Calculated properties

[DFT (r2SCAN)] Au₇CuAl₂(100) surface (space group No. 139), 4.1 Å slab: near-Fermi-level density of states (DOS, window half-width ≈ 0.2 eV) = 0.328 states/eV per atom
[optPBE-vdW] MoCo3 (space group Pmmn), (100) surface, 4.0 Å film: near-Fermi-level density of states (DOS, window half-width ≈ 0.2 eV) = 1.190 states/eV per atom, spin polarization ratio near the Fermi energy = -39.59 %, largest atomic spin magnetic moment = 1.005 μB
[GAM] MnFeCoPd (space group No. 99): near-Fermi-level density of states (DOS, window half-width ≈ 0.2 eV) = 0.899 states/eV per atom, average electron speed at the Fermi level = 2.526 10⁵ m/s, spin polarization ratio near the Fermi energy = -68.70 %, largest atomic spin magnetic moment = 3.538 μB
[DFT (r2SCAN)] La₆Co₂Pd(112̄0) surface (space group No. 162), 10.4 Å slab: near-Fermi-level density of states (DOS, window half-width ≈ 0.2 eV) = 0.953 states/eV per atom
[r2SCAN+D3(BJ)-ATM] Mg₂RhAu (space group No. 123): near-Fermi-level density of states (DOS, window half-width ≈ 0.2 eV) = 0.270 states/eV per atom, average electron speed at the Fermi level = 6.929 10⁵ m/s
[DFT-PBEsol] Pt₄Ni(110) surface (space group No. 87), 8.6 Å slab: near-Fermi-level density of states (DOS, window half-width ≈ 0.2 eV) = 1.820 states/eV per atom, spin polarization ratio near the Fermi energy = -13.57 %, largest atomic spin magnetic moment = 0.560 μB
[WC] TaNb₂Si₆(001) surface (space group No. 21), 19.7 Å slab: near-Fermi-level density of states (DOS, window half-width ≈ 0.2 eV) = 0.536 states/eV per atom
[DFT-PBEsol] Ta₂WMo₈(001) surface (space group No. 12), 20.5 Å slab: near-Fermi-level density of states (DOS, window half-width ≈ 0.2 eV) = 0.692 states/eV per atom
[r2SCAN+D4] In5P3As2 (space group R-3m): near-Fermi-level density of states (DOS, window half-width ≈ 0.2 eV) = 0.451 states/eV per atom
[BEEF-vdW] TiNiSi (space group P-62m), (10-10) surface, 15.7 Å film: near-Fermi-level density of states (DOS, window half-width ≈ 0.2 eV) = 0.763 states/eV per atom
[hybrid DFT (HSE06)] Ti3GaO (space group Cmcm): near-Fermi-level density of states (DOS, window half-width ≈ 0.2 eV) = 0.490 states/eV per atom
[mBEEF] half-Heusler ErNiSb (space group F-43m): near-Fermi-level density of states (DOS, window half-width ≈ 0.2 eV) = 2.228 states/eV per atom, average electron speed at the Fermi level = 0.277 10⁵ m/s, spin polarization ratio near the Fermi energy = -97.37 %, largest atomic spin magnetic moment = 2.640 μB
[hybrid DFT (HSE06)] SrAgCu, (11-20) film, about 11 Å thick, with Cd for the outermost Ag (remark: doubtful): near-Fermi-level density of states (DOS, window half-width ≈ 0.2 eV) = 0.397 states/eV per atom
[DFT (r2SCAN)] TiNb₄(001) surface (space group No. 12), 8.3 Å slab: near-Fermi-level density of states (DOS, window half-width ≈ 0.2 eV) = 1.403 states/eV per atom
[DFT-PBEsol] MoRh₂Zn(110) surface (space group No. 123), 5.9 Å slab: near-Fermi-level density of states (DOS, window half-width ≈ 0.2 eV) = 1.072 states/eV per atom
[N12] Hf₅NbFe₄ (space group No. 123) (remark: doubtful): near-Fermi-level density of states (DOS, window half-width ≈ 0.2 eV) = 0.552 states/eV per atom
[vdW-DF2] Sc2Co2Zn (space group Immm), (100) surface, 5.9 Å film: near-Fermi-level density of states (DOS, window half-width ≈ 0.2 eV) = 0.876 states/eV per atom
[hybrid DFT (HSE06)] LaScP₂ (space group No. 166): near-Fermi-level density of states (DOS, window half-width ≈ 0.2 eV) = 0.074 states/eV per atom
[MS-B86bl] Y₂ZrRh₃(101̄0) surface (space group No. 164), 8.2 Å slab: near-Fermi-level density of states (DOS, window half-width ≈ 0.2 eV) = 0.522 states/eV per atom
[DFT (r2SCAN)] Nb₆Mo₅Ge(001) surface (space group No. 71), 13.5 Å slab: near-Fermi-level density of states (DOS, window half-width ≈ 0.2 eV) = 0.763 states/eV per atom
[DFT-PBEsol] AgNbSe₃ (space group No. 63): near-Fermi-level density of states (DOS, window half-width ≈ 0.2 eV) = 0.144 states/eV per atom, arithmetic mean of the Voigt and Reuss shear moduli = 31.54 GPa, aggregate Young's modulus Y (VRH) = 83.68 GPa, isotropic Poisson ratio (VRH) = 0.327, polycrystalline longitudinal sound velocity = 4.153 km s⁻¹, transverse wave speed cT in a polycrystalline solid = 2.107 km s⁻¹
[DFT (r2SCAN)] YbAl₂Ge₂(0001) surface (space group No. 164), 20.2 Å slab (remark: doubtful): near-Fermi-level density of states (DOS, window half-width ≈ 0.2 eV) = 1.639 states/eV per atom
[r2SCAN+SOC] HfTaW₂Si₂(110) surface (space group No. 42), 8.7 Å slab: near-Fermi-level density of states (DOS, window half-width ≈ 0.2 eV) = 0.693 states/eV per atom
[DFT (LDA)] MoRuAl4 (space group Cmmm), (100) surface, 9.0 Å film: near-Fermi-level density of states (DOS, window half-width ≈ 0.2 eV) = 0.875 states/eV per atom